{"compound": "perovskite-type SrTiO3 in which barium replaces 1 of the strontium atoms in 4 formula units", "system": "(001) film clamped to the lattice of SrVO3, space group Cmm2", "method": "r²SCAN+rVV10", "remark": "not checked against measurements; for one orientation of the dopants", "strain energy referenced to the fully relaxed, stress-free cell [meV per formula unit]": 86.4, "average in-plane stress (tensile positive) [GPa]": -8.7, "imposed biaxial strain (positive values are tensile) [%]": -2.70}
{"compound": "the reaction cyclo[CH(SiI2)CHCHCHCH]* → (Cp)* + SiI2* on Si-terminated tetragonal MoSi2(112)", "method": "harmonic transition-state theory on RPBE//rev-vdW-DF2", "remark": "the surface itself rearranges; a pose with a barely broken bond is lower", "log10 of the reverse reaction rate per site in s⁻¹ at unit coverages and 300 °C": 6.5}
{"compound": "gaseous GeMe2(SiH3)⁺", "system": "singlet, cation of: dimethyl(silyl)germanium", "method": "ωB97X-D3(BJ)", "center–ligand internuclear distance R(Ge–C) [angstrom]": 1.913, "r(Ge-Si) [angstrom]": 2.391, "C–Ge–C valence angle [degrees]": 115, "smallest carbon–germanium–silicon angle [degrees]": 121, "largest C–Ge–Si bond angle [degrees]": 123}
{"compound": "vapor-phase conversion of Ni(CO)3 into NiHI(CO)3 via HI oxidative addition", "method": "ωB97M-V//ωB97X-D3(BJ)", "remark": "this method missed its lab check on activation energies; one step's saddle wasn't found in DFT", "enthalpy of the singlet transition state for step 2 of 2 relative to the separated reactants at 298 K [kJ mol⁻¹]": 8.9}